DFT results

compound	symmetry	system	theory	surface energy σ [J/m^2]
TiTaSi4	C2/m	(110) surface, 6.9 Å film	PBE	1.76
(112̄0)-oriented MgZrSb₂ surface	#166	thickness t = 8.1 Å	PET-MAD-S 1.6 (machine-learned potential)	0.80